Task: estimate the r2SCAN-D4/SMD//B3LYP-D4 result for the aqueous cleavage of the Si-Sb bond of SiH2(OH)-SbH2 (a cluster model of antimony-doped silicon) by NH2O⁻ (3 further explicit waters, etchant at 1 mol/L, associative path) (remark: this method missed its lab check; the change with temperature is unreliable).
Answer: common logarithm of the transition-state theory (TST) rate per bond per second in 1 molar etchant at 80 °C 7.6

Q: What does RPBE at r2SCAN's lattice give for interstitial F next to interstitial F in wurtzite GaN (P63mc) (charge -1, Cs symmetry, local vibrational mode: the highest of 4 found about its light atoms, in a phonon gap) (remark: its lab check passed, but had no case like this)?
A: The harmonic vibrational frequency is 474 cm⁻¹.

Task: estimate the ωB97M-V/SMD//B3LYP-D4 result for the intermediate in H3O⁺-mediated acid hydrolysis of the Si-O bond of SiF3-OSi(OH)3, a SiO2 cluster model, in aqueous solution (no further explicit waters, etchant at 1 mol/L, associative path; at this point: adduct).
Answer: Wiberg bond index of the Si–O bond to the leaving group 0.45, IAO partial charge of the central Si 2.10 e and charge of the departing O atom in the intrinsic atomic orbital basis -0.81 e

Q: What does PBEsol (partly with r2SCAN force constants) + T-matrix and Boltzmann transport give for Cu_C in β-silicon carbide (charge q = 0, 2S = 3) (remark: the same calculation in r2SCAN missed its lab check; leaves out scattering by the defect's spin or reorientation; may not be converged in the phonon mesh; rough, as it's largely extrapolated to long waves; from a small supercell, whose images affect the defect strongly)?
A: The lattice thermal conductivity κ_L (300 K, 1e21 defects/cm³) is 67.3 W m⁻¹ K⁻¹.

Task: estimate the r2SCAN result for an added P atom in CoSi (P213) (having taken the site of one Si, which it pushed off).
Answer: displacement of the P atom from the nearest ideal Si lattice site 0.55 Å

Task: estimate the rev-vdW-DF2//r2SCAN+rVV10 result for the ligand transfer Cl* + Hdmae → dmae* + HCl (dmae = 2-dimethylaminoethoxide), which hands dmae to a top Hf atom (originally bonded to 4 O and 3 Cl) on Cl-covered monoclinic HfO2(-111), 9.2 Cl atoms/nm² (surface unit cell of 1.31 nm²) (remark: r2SCAN+rVV10 missed its lab check on barriers; a far lower form of the product probably exists; a lower path may exist; includes the strain of a crowded layer).
Answer: reverse reaction barrier with the products still adsorbed 1.37 eV

Task: estimate the transition-state theory on r2SCAN+rVV10 result for the reaction H2S → SH* + H* (dissociative adsorption) on bare m-WO3(001) (surface cell area 1.08 nm²) (remark: this method missed its lab check on barriers).
Answer: log10(k/s⁻¹) from the adsorbed state at 300 °C 4.2 and log10(k/s⁻¹) from the adsorbed state at 400 °C 5.3

Q: What does HSE06 give for the H_i-V_N complex in beta-silicon nitride (at the N site with 3 Si neighbors (average distance 1.73 Å), spin moment 0 μB in the 0 charge state and 1 μB in the -1 charge state, with the -1 charge state in a metastable structure) (remark: one charge is never the lowest (negative U); from an extrapolated curve; such barriers missed their lab check, and real ones can be far lower)?
A: The classical electron-capture energy barrier from the crossing of the configuration-coordinate curves, initial charge 0 is 0.01 eV.

Task: estimate the PBEsol ΔSCF on r2SCAN+rVV10 geometries result for a C atom (in C6H18ClGaSbSi2; bonded to 3 H and Si; one of 6 alike) of the adsorbed product of the step O-GaCl2* + Sb(SiMe3)3 → O-GaCl(Sb(SiMe3)2)* + SiMe3Cl (earlier: GaCl3 monomer binds at O-H and loses Cl as HCl) on α-cristobalite SiO2(101) with 4.9 Q³ silanols/nm² (surface coverage 0.61 nm⁻²) (remark: its lab check passed, but had no case like this; the product may have lower forms; less sure, as electrons probably drifted into a level that the hole pulls down).
Answer: C 1s core-level binding energy (CLBE, from the surface's pre-adsorption vacuum level, aligned to one measured peak) 289.66 eV

Task: estimate the HSE06 result for Sn_Zn in S3SeZn4 (P-43m) (ordered alloy).
Answer: highest stable charge q 2 e and lower limit of the stable charge states 0.00 e

Q: What does HSE06 give for sulfur-substituted monoclinic HfO2, space group P21/c, with S on 3.12% of anion sites (σ = 0, Hf32O62S2 supercell)?
A: The ε_r^S (static, mean) is 18.0, the ε_min^S (static, smallest principal value) is 15.2, the intermediate principal low-frequency dielectric constant at constant strain, ionic plus electronic is 18.6 and the highest principal static relative permittivity at constant strain is 20.2.

Task: estimate the PBEsol with a finer k-mesh on r2SCAN+rVV10 geometries result for a shorted capacitor of polar (Pca21) Hf0.5Zr0.5O2 (001) between Ti-ended TiN(111) electrodes (8 cation planes thick, ordered alloy, rock-salt TiN strained to fit the film, abrupt single-domain model, polarization counted from cubic fluorite, with W in place of all the outermost cations and 1 O added for each outermost cation at its top interface, polarized toward the top interface) (remark: the same calculation in HSE06 missed its lab check; sensitive to spin).
Answer: E_C − E_F at the interface that the polarisation points away from 0.89 eV, φ_Bn at the interface where P points from the film into the electrode 2.03 eV, hole injection barrier at the electrode from which the polarization points away 3.21 eV and hole Schottky barrier height with polarization pointing toward the interface 2.07 eV

Task: estimate the r2SCAN+rVV10 result for As on Mg's site in MgZnSe2 (P-4m2) (an ordered alloy).
Answer: Bader charge of the As atom in charge state +2 0.66 e, Bader charge of the As atom in charge state +1 0.66 e, Bader charge of the As atom in charge state 0 0.41 e and Bader charge of the As atom in charge state -1 -0.02 e

Q: What does RPBE//rev-vdW-DF2 give for decomposition of surface-bound Ti(C6H6) to Ti* and C6H6* on Si/Ti-terminated Ti5Si3 (0001) (remark: the program warned about an electronic state)?
A: The reaction barrier measured from the adsorbed reactant is 1.05 eV.

Q: What does PBEsol on HSE06 geometries give for Ga on Hf's site next to Y on Hf's site in HfZrO4 (Pc) (polar orthorhombic phase, Hf and Zr in alternate (001) planes, charge -1, spin 1/2, about C1 symmetry, nucleus: O with 1 Hf at 2.05 Å, 1 Ga at 2.10 Å, 1 Zr at 2.19 Å and 1 O at 2.33 Å, 2.33 Å from the atom with the most spin) (remark: a lower, rearranged state exists)?
A: The ¹⁷O isotropic hyperfine coupling constant is -35.1 MHz, the ¹⁷O dipolar hyperfine coupling T (A∥ = a_iso + 2T) is -48.4 MHz, the ¹⁷O quadrupolar coupling constant C_Q is -4.20 MHz and the net spin within the atom's Voronoi cell is 0.311 electrons.

Q: What does TASK give for an N dangling bond plus added F (two Si back-bonds) near the Si3N4/GaN polar-face interfaces (depth 5.4 Å in a-Si3N4 from interface 1 with the Ga face (0001) of GaN) (remark: one site in one model; a lower structure may be missing; the passivant doesn't stay bonded at the defect; the defect moves or rebonds away from this site; the same calculation in HSE06 missed its lab check)?
A: The ε(-1/-2) − E_VBM, GaN is 2.27 eV.

Q: What does r2SCAN+rVV10 on rev-vdW-DF2 geometries give for an ordered monolayer of the carboxylic acid C12H24O2 (R-COOH → RCOO* + H*, R = undecyl, H* on a surface anion) on bare rutile TiO2(110) (areal density 2.61 nm⁻², 1-molecule supercell) (remark: not checked against measurements; sensitive to the slab's thickness)?
A: The energy change per molecule on reaction of the gas with the uncoated surface (negative if energy is released) is -2.74 eV.

Q: What does PBEsol ΔSCF on r2SCAN+rVV10 geometries give for a Hf atom (in C6H18HfN3; bonded to 3 N, and to 2 O of the surface) of the adsorbed product of the step O-H* + Hf(NMe2)4 → O-Hf(NMe2)3* + HNMe2 on hydroxylated wurtzite ZnO(10-10), with 3.0 terminal OH, 3.0 bridging OH and 3.0 H2O per nm² (coverage 0.75 per nm²) (remark: not checked against measurements; the product may have lower forms; less sure for a transition metal in a compound)?
A: The BE(Hf 4f7/2) − BE(Hf 4f7/2, Hf bonded to 4 N in gaseous Hf(NMe2)4) is -0.35 eV.

Q: What does harmonic transition-state theory on rev-vdW-DF2 give for the reaction Rh(EtCp)(cod)* → Rh(cod)* + (EtCp)* on Rh(111) precovered with 5.7 CO per nm² (1.57 nm² cell, cod: 1,5-cyclooctadiene) (remark: this method missed its lab check on clean surfaces' barriers; any barrier to entering the layer is left out; the saddle is mainly another motion than the bond's breaking; may be too fast, as any rise to the separated fragments isn't counted)?
A: The base-10 logarithm of the reaction probability per incident gas molecule at 300 °C, if not blocked by the layer is 0.0.

Q: What does PBEsol on HSE06 geometries give for Fe_C in carbon (Fd-3m) (S = 1/2 center, net charge -1, symmetry ~C3v)?
A: The total net spin on carbon atoms is 0.48 electrons and the total net spin on iron atoms is 0.52 electrons.

Task: estimate the RPBE//rev-vdW-DF2 result for the reaction Al(CH3)3* → Al(CH3)2* + CH3* on Al-terminated γ-TiAl(110) precovered with 17.5 F per nm² (1.37 nm² surface supercell) (remark: the layer has a lower arrangement that the search missed; the barrier may be too high, as the path starts above the reactants' lowest state; the surface itself rearranges; the search may have missed a lower arrangement of the layer; may include a further rebuilding of the surface; it binds differently on the clean surface).
Answer: E_TS(covered) − E_TS(clean), both relative to the gas phase 0.78 eV

Q: What does rev-vdW-DF2//r2SCAN+rVV10 give for the reaction 1/2 S2(g) → S(surface) on initially bare Ru(10-10), after adsorbing 2.2 S per nm² (0.92 nm² cell) (remark: r2SCAN+rVV10 missed its lab check; r2SCAN+rVV10's magnetism here may be an artefact)?
A: The average reaction energy from zero to this coverage is -3.59 eV and the average reaction energy from 1.1 per nm² to this coverage is -3.59 eV.

Task: estimate the optB88-vdW//rev-vdW-DF2 result for the reaction SiH3Cl* → SiH3* + Cl* on Si-terminated TaSi2(10-12) precovered with 3.9 N(CH3)2 per nm² (1.53 nm² cell) (remark: not checked against measurements; a pose with a barely broken bond is lower; an adsorbed state may be short-lived; the surface itself rearranges; the layer rearranges into a higher form than its reference, and a lower one may exist).
Answer: ΔE_rxn (species adsorbed separately) -0.24 eV

Q: What does r2SCAN give for the V_N-Ga_Al complex in 2H-aluminum nitride (N↑ − N↓ equivalent to 0 μB at q = -1 and 1 μB at q = -2, higher-lying local minimum at q = -1) (remark: a lower electronic state was found; such energies were too low in their lab check)?
A: The optical ionization energy (vertical) for electron detrapping from charge -2 is 1.19 eV and the vertical luminescence energy for valence-band hole capture, initial defect charge -2 is 3.72 eV.